crystal, space group, case, theory, remark, N(E) within ~0.4 eV of E_F [states/eV per atom]
lacunar spinel Mo4AlS8, F-43m, -0.75% equibiaxial strain in (001), LDA, "doubtful: the average over energy may be far from the value at the Fermi level itself, and can even change the other way", 0.369